{"formula": "NbTaFeO6", "sg": "No. 8", "xc": "DFT (r2SCAN)", "net magnetization [Bohr magnetons per atom]": 0.44}
{"formula": "(100)-oriented CoVSrP2 surface", "sg": "No. 119", "case": "3.8 Å thick film", "xc": "WC", "net magnetization [Bohr magnetons per atom]": 0.48}
{"formula": "Y2MnSe2S2", "sg": "Imma", "xc": "TASK", "remark": "doubtful: the differences between the cells may be largely numerical noise or rounding", "net magnetization [Bohr magnetons per atom]": 0.71}
{"formula": "Mn4ZnGaC2", "sg": "P-6m2", "xc": "DFT (r2SCAN)", "net magnetization [Bohr magnetons per atom]": 1.21}
{"formula": "(001)-oriented Zn8Pt2Mn surface", "sg": "No. 71", "case": "10.5 Å thick film", "xc": "SOGGA", "remark": "not the ground state", "net magnetization [Bohr magnetons per atom]": 0.27}
{"formula": "Pt4Co", "case": "thin (10-11)-oriented layer, ~7 Å thick ({733} of the parent cubic lattice), outermost Pt replaced by Ni", "xc": "DFT (PBEsol)", "net magnetization [Bohr magnetons per atom]": 0.62}
{"formula": "Mn2GeBr6", "sg": "No. 12", "xc": "hybrid DFT (HSE06)", "net magnetization [Bohr magnetons per atom]": 1.11}
{"formula": "(101)-oriented CoIrTi4 surface", "sg": "No. 123", "case": "11.5 Å thick film", "xc": "BLYP", "net magnetization [Bohr magnetons per atom]": 0.01}
{"formula": "NiMn3Ba4As4N2", "sg": "No. 1", "xc": "DFT (r2SCAN)", "remark": "doubtful", "net magnetization [Bohr magnetons per atom]": 0.79}
{"formula": "VHfS2Se2", "case": "freestanding sheet", "xc": "rVV10", "net magnetization [Bohr magnetons per atom]": 0.18}
{"formula": "Mn2TaGe", "sg": "No. 225", "xc": "hybrid DFT (HSE06)", "net magnetization [Bohr magnetons per atom]": 1.39}
{"formula": "RuCo2Ni2Al5", "sg": "Cm", "xc": "HISS", "net magnetization [Bohr magnetons per atom]": 0.24}
{"formula": "(110)-oriented AlZnCoRh surface", "sg": "No. 216", "case": "6.2 Å thick film", "xc": "hybrid DFT (HSE06)", "net magnetization [Bohr magnetons per atom]": 0.41}
{"formula": "Co4Fe2CGe2", "case": "thin (101)-oriented layer, ~12 Å thick ({111} of the parent cubic lattice), outermost Co replaced by Pt", "xc": "hybrid DFT (HSE06)", "net magnetization [Bohr magnetons per atom]": 0.98}
{"formula": "(110)-oriented NbVO4 surface", "sg": "No. 12", "case": "7.3 Å thick film", "xc": "r²SCAN+D3(BJ)-ATM", "net magnetization [Bohr magnetons per atom]": 0.33}
{"formula": "(010)-oriented Co3Si surface", "sg": "No. 63", "case": "3.7 Å thick film", "xc": "BEEF-vdW", "remark": "doubtful", "net magnetization [Bohr magnetons per atom]": 1.05}